Simulation summary

crystal  case  functional  remark  result
amorphous In-Zn-O with In:Zn = 1:3  81 O atoms, non-defective cell, melt-quench realization 3  r2SCAN with semicore states  such values missed their lab check; a learned potential made the glass  avg. ¹⁷O QCC magnitude (C_Q, all sites) 2.33 MHz; mean abs(C_Q) of ¹⁷O (4 sites, O–metal CN = 3) 3.68 MHz; mean abs(C_Q) of ¹⁷O (74 sites, O–metal CN = 4) 2.25 MHz; mean abs(C_Q) of ¹⁷O (3 sites, O–metal CN = 5) 2.34 MHz
amorphous oxide with a metal composition of In:Ga:Zn = 1:1:4  84 O atoms, non-defective cell, melt-quench realization 4  r²SCAN  such values missed their lab check; a learned potential made the glass  avg. ¹⁷O QCC magnitude (C_Q, all sites) 3.07 MHz; mean abs(C_Q) of ¹⁷O (23 sites, O–metal CN = 3) 4.62 MHz; mean abs(C_Q) of ¹⁷O (61 sites, O–metal CN = 4) 2.49 MHz
amorphous In-Ga-O with In:Ga = 3:1  108 O atoms, non-defective cell, melt-quench realization 2  r2SCAN with semicore states  such values missed their lab check; a learned potential made the glass  avg. ¹⁷O QCC magnitude (C_Q, all sites) 3.67 MHz; mean abs(C_Q) of ¹⁷O (53 sites, O–metal CN = 3) 4.76 MHz; mean abs(C_Q) of ¹⁷O (55 sites, O–metal CN = 4) 2.63 MHz
amorphous phase of InGaZnO4 (270 K/ps quench)  96 O atoms, non-defective cell, melt-quench realization 7  r2SCAN with semicore states  such values missed their lab check; a learned potential made the glass  avg. ¹⁷O QCC magnitude (C_Q, all sites) 3.76 MHz; mean abs(C_Q) of ¹⁷O (46 sites, O–metal CN = 3) 4.95 MHz; mean abs(C_Q) of ¹⁷O (48 sites, O–metal CN = 4) 2.70 MHz
amorphous Ga-Zn-O with Ga:Zn = 5:1  102 O atoms, non-defective cell, melt-quench realization 2  HSE06 on r2SCAN geometries  such values missed their lab check; a learned potential made the glass  avg. ¹⁷O QCC magnitude (C_Q, all sites) 5.07 MHz; mean abs(C_Q) of ¹⁷O (3 sites, O–metal CN = 2) 5.35 MHz; mean abs(C_Q) of ¹⁷O (89 sites, O–metal CN = 3) 5.28 MHz; mean abs(C_Q) of ¹⁷O (10 sites, O–metal CN = 4) 3.05 MHz
amorphous oxide with a metal composition of In:Ga:Zn = 1:2:1  99 O atoms, non-defective cell, melt-quench realization 4  r²SCAN  such values missed their lab check; a learned potential made the glass  avg. ¹⁷O QCC magnitude (C_Q, all sites) 4.34 MHz; mean abs(C_Q) of ¹⁷O (65 sites, O–metal CN = 3) 5.18 MHz; mean abs(C_Q) of ¹⁷O (33 sites, O–metal CN = 4) 2.64 MHz
amorphous oxide with a metal composition of In:Ga:Zn = 10:1:1  105 O atoms, non-defective cell, melt-quench realization 4  r²SCAN  such values missed their lab check; a learned potential made the glass  avg. ¹⁷O QCC magnitude (C_Q, all sites) 3.16 MHz; mean abs(C_Q) of ¹⁷O (40 sites, O–metal CN = 3) 4.71 MHz; mean abs(C_Q) of ¹⁷O (65 sites, O–metal CN = 4) 2.20 MHz
amorphous In-Zn-O with In:Zn = 1:2  84 O atoms, non-defective cell, melt-quench realization 2  r2SCAN with semicore states  such values missed their lab check; a learned potential made the glass  avg. ¹⁷O QCC magnitude (C_Q, all sites) 2.72 MHz; mean abs(C_Q) of ¹⁷O (12 sites, O–metal CN = 3) 4.03 MHz; mean abs(C_Q) of ¹⁷O (69 sites, O–metal CN = 4) 2.53 MHz; mean abs(C_Q) of ¹⁷O (3 sites, O–metal CN = 5) 1.76 MHz
amorphous oxide with a metal composition of In:Ga:Zn = 1:3:2  96 O atoms, non-defective cell, melt-quench realization 4  r2SCAN with semicore states  such values missed their lab check; a learned potential made the glass  avg. ¹⁷O QCC magnitude (C_Q, all sites) 4.43 MHz; mean abs(C_Q) of ¹⁷O (69 sites, O–metal CN = 3) 5.12 MHz; mean abs(C_Q) of ¹⁷O (27 sites, O–metal CN = 4) 2.67 MHz
amorphous In-Ga-Zn oxide (In:Ga:Zn = 5:1:3)  96 O atoms, defect-free, quenched sample 1  r²SCAN  such values missed their lab check; a learned potential made the glass  avg. ¹⁷O QCC magnitude (C_Q, all sites) 2.80 MHz; mean abs(C_Q) of ¹⁷O (23 sites, O–metal CN = 3) 4.15 MHz; mean abs(C_Q) of ¹⁷O (73 sites, O–metal CN = 4) 2.37 MHz
amorphous In-Zn oxide (In:Zn = 1:1)  90 O atoms, defect-free, quenched sample 4  LAK on r2SCAN geometries  such values missed their lab check; a learned potential made the glass  avg. ¹⁷O QCC magnitude (C_Q, all sites) 2.41 MHz; mean abs(C_Q) of ¹⁷O (13 sites, O–metal CN = 3) 3.83 MHz; mean abs(C_Q) of ¹⁷O (73 sites, O–metal CN = 4) 2.17 MHz; mean abs(C_Q) of ¹⁷O (4 sites, O–metal CN = 5) 2.17 MHz
amorphous oxide with a metal composition of In:Ga:Zn = 2:2:1  98 O atoms, non-defective cell, melt-quench realization 7  HSE06 on r2SCAN geometries  such values missed their lab check; a learned potential made the glass  avg. ¹⁷O QCC magnitude (C_Q, all sites) 3.97 MHz; mean abs(C_Q) of ¹⁷O (55 sites, O–metal CN = 3) 4.96 MHz; mean abs(C_Q) of ¹⁷O (43 sites, O–metal CN = 4) 2.71 MHz
amorphous In-Ga-Zn oxide (In:Ga:Zn = 5:1:6)  90 O atoms, defect-free, quenched sample 4  HSE06 on r2SCAN geometries  such values missed their lab check; a learned potential made the glass  avg. ¹⁷O QCC magnitude (C_Q, all sites) 3.21 MHz; mean abs(C_Q) of ¹⁷O (23 sites, O–metal CN = 3) 4.66 MHz; mean abs(C_Q) of ¹⁷O (65 sites, O–metal CN = 4) 2.75 MHz
amorphous oxide with a metal composition of In:Ga:Zn = 2:1:1  99 O atoms, non-defective cell, melt-quench realization 6  r²SCAN  such values missed their lab check; a learned potential made the glass  avg. ¹⁷O QCC magnitude (C_Q, all sites) 3.43 MHz; mean abs(C_Q) of ¹⁷O (44 sites, O–metal CN = 3) 4.49 MHz; mean abs(C_Q) of ¹⁷O (55 sites, O–metal CN = 4) 2.59 MHz
amorphous oxide with a metal composition of In:Ga:Zn = 4:2:3  96 O atoms, non-defective cell, melt-quench realization 6  LAK on r2SCAN geometries  such values missed their lab check; a learned potential made the glass  avg. ¹⁷O QCC magnitude (C_Q, all sites) 3.26 MHz; mean abs(C_Q) of ¹⁷O (46 sites, O–metal CN = 3) 4.34 MHz; mean abs(C_Q) of ¹⁷O (49 sites, O–metal CN = 4) 2.26 MHz
amorphous-phase Ga2O3  108 O atoms, non-defective cell, melt-quench realization 3  HSE06 on r2SCAN geometries  such values missed their lab check; a learned potential made the glass  avg. ¹⁷O QCC magnitude (C_Q, all sites) 5.19 MHz; mean abs(C_Q) of ¹⁷O (96 sites, O–metal CN = 3) 5.40 MHz; mean abs(C_Q) of ¹⁷O (11 sites, O–metal CN = 4) 3.33 MHz
amorphous oxide with a metal composition of In:Ga:Zn = 1:3:6  84 O atoms, non-defective cell, melt-quench realization 3  HSE06 on r2SCAN geometries  such values missed their lab check; a learned potential made the glass  avg. ¹⁷O QCC magnitude (C_Q, all sites) 3.93 MHz; mean abs(C_Q) of ¹⁷O (42 sites, O–metal CN = 3) 5.04 MHz; mean abs(C_Q) of ¹⁷O (42 sites, O–metal CN = 4) 2.83 MHz
amorphous Ga-Zn-O with Ga:Zn = 1:5  78 O atoms, non-defective cell, melt-quench realization 1  r²SCAN  such values missed their lab check; a learned potential made the glass  avg. ¹⁷O QCC magnitude (C_Q, all sites) 2.99 MHz; mean abs(C_Q) of ¹⁷O (24 sites, O–metal CN = 3) 4.47 MHz; mean abs(C_Q) of ¹⁷O (53 sites, O–metal CN = 4) 2.34 MHz
amorphous In-Ga oxide (In:Ga = 2:1)  108 O atoms, defect-free, quenched sample 1  HSE06 on r2SCAN geometries  such values missed their lab check; a learned potential made the glass  avg. ¹⁷O QCC magnitude (C_Q, all sites) 4.07 MHz; mean abs(C_Q) of ¹⁷O (60 sites, O–metal CN = 3) 5.12 MHz; mean abs(C_Q) of ¹⁷O (48 sites, O–metal CN = 4) 2.76 MHz
amorphous oxide with a metal composition of In:Ga:Zn = 2:1:2  91 O atoms, non-defective cell, melt-quench realization 1  HSE06 on r2SCAN geometries  such values missed their lab check; a learned potential made the glass  avg. ¹⁷O QCC magnitude (C_Q, all sites) 3.31 MHz; mean abs(C_Q) of ¹⁷O (37 sites, O–metal CN = 3) 4.62 MHz; mean abs(C_Q) of ¹⁷O (54 sites, O–metal CN = 4) 2.41 MHz
amorphous oxide with a metal composition of In:Ga:Zn = 4:1:1  102 O atoms, non-defective cell, melt-quench realization 4  r2SCAN with semicore states  such values missed their lab check; a learned potential made the glass  avg. ¹⁷O QCC magnitude (C_Q, all sites) 2.97 MHz; mean abs(C_Q) of ¹⁷O (25 sites, O–metal CN = 3) 4.49 MHz; mean abs(C_Q) of ¹⁷O (77 sites, O–metal CN = 4) 2.48 MHz
amorphous oxide with a metal composition of In:Ga:Zn = 3:2:1  102 O atoms, non-defective cell, melt-quench realization 1  r2SCAN with semicore states  such values missed their lab check; a learned potential made the glass  avg. ¹⁷O QCC magnitude (C_Q, all sites) 3.69 MHz; mean abs(C_Q) of ¹⁷O (51 sites, O–metal CN = 3) 4.68 MHz; mean abs(C_Q) of ¹⁷O (50 sites, O–metal CN = 4) 2.65 MHz
amorphous In-Ga oxide (In:Ga = 1:1)  108 O atoms, defect-free, quenched sample 4  LAK on r2SCAN geometries  such values missed their lab check; a learned potential made the glass  avg. ¹⁷O QCC magnitude (C_Q, all sites) 4.12 MHz; mean abs(C_Q) of ¹⁷O (75 sites, O–metal CN = 3) 4.75 MHz; mean abs(C_Q) of ¹⁷O (31 sites, O–metal CN = 4) 2.53 MHz
amorphous-phase In2O3  108 O atoms, non-defective cell, melt-quench realization 4  HSE06 on r2SCAN geometries  such values missed their lab check; a learned potential made the glass  avg. ¹⁷O QCC magnitude (C_Q, all sites) 3.10 MHz; mean abs(C_Q) of ¹⁷O (32 sites, O–metal CN = 3) 4.76 MHz; mean abs(C_Q) of ¹⁷O (75 sites, O–metal CN = 4) 2.40 MHz